{"formula": "Pt2Ge", "sg": "#157", "case": "lead substituting for platinum (Pb_Pt) (11-fold site), substituted fraction x = 1/18", "xc": "optB88-vdW", "remark": "doubtful: it includes the strain energy of another functional's geometry", "substitution energy [eV]": 1.29}
{"formula": "MoPt3Cu2", "sg": "#123", "xc": "DFT-PBEsol", "density of states within about 0.4 eV of the Fermi level [states/eV per atom]": 0.660}
{"formula": "Cs2GeSb2", "sg": "#15", "case": "lead substituting for germanium (Pb_Ge), substituted fraction x = 1/6", "xc": "DFT-HSE06", "remark": "doubtful: it includes the strain energy of another functional's geometry", "substitution energy [eV]": 0.29}
{"formula": "In7GaSe5S3", "case": "sheet", "xc": "DFT-PBEsol", "remark": "doubtful", "electron affinity [eV]": 4.33}
{"formula": "VWSiC3", "sg": "#8", "xc": "DFT-r2SCAN", "lattice constant a [Å]": 5.382, "lattice constant b [Å]": 3.107, "lattice constant c [Å]": 8.257, "density [g/cm³]": 7.188, "mean distance to the nearest neighbour [Å]": 1.932, "mean distance from V to its 4 nearest neighbours [Å]": 1.945}
{"formula": "(100)-oriented ordered In0.2Ga0.8As surface", "sg": "#119", "case": "6.1-Å-thick slab", "xc": "HISS+SOC", "electron affinity [eV]": 4.57}
{"formula": "stannite-type Cu2ZnGeS4", "case": "tellurium substituting for copper (Te_Cu), substituted fraction x = 1/8", "xc": "DFT-r2SCAN", "lattice constant a [Å]": 5.325, "lattice constant c [Å]": 10.86, "mean distance from the doped site to its 4 nearest neighbours [Å]": 2.745, "change in volume per atom [%]": 3.844}
{"formula": "CaLaCuTe3", "sg": "#11", "xc": "HSEsol", "theoretical band gap [eV]": 1.10}
{"formula": "Mo2Re2S5Te3", "sg": "Pm", "xc": "r2SCAN+rVV10+SOC", "density of states within about 0.4 eV of the Fermi level [states/eV per atom]": 0.399}
{"formula": "Nb4O5", "sg": "#137", "case": "antimony substituting for niobium (Sb_Nb), substituted fraction x = 1/16", "xc": "DFT-HSE06", "substitution energy [eV]": 4.31}
{"formula": "Ta4NbW", "sg": "P4/mmm", "case": "(110) surface, 4.6 Å film", "xc": "DFT-r2SCAN", "surface energy [J/m2]": 2.66}
{"formula": "ordered Al0.25In0.75O", "sg": "#38", "xc": "DFT-PBEsol", "remark": "doubtful", "mean electronic relative permittivity": 5.357, "long-wavelength refractive index (mean over directions)": 2.314}
{"formula": "CaCu2Sb2O4Se2", "sg": "#139", "xc": "HISS", "density of states within about 0.4 eV of the Fermi level [states/eV per atom]": 0.239}
{"formula": "Ca3Cu2Ni2As4", "sg": "#164", "case": "lanthanum substituting for calcium (La_Ca) (next to 6 As and 6 Cu), substituted fraction x = 1/9", "xc": "DFT-PBEsol", "density of states within about 0.4 eV of the Fermi level [states/eV per atom]": 0.383}
{"formula": "TaIrSi", "sg": "Pnma", "case": "V substituting for Ta, 1 in 8", "xc": "DFT-PBEsol", "substitution energy [eV]": 0.57}
{"formula": "Sc4Ir3Ni", "sg": "#139", "xc": "DFT-r2SCAN", "density of states within about 0.4 eV of the Fermi level [states/eV per atom]": 0.407}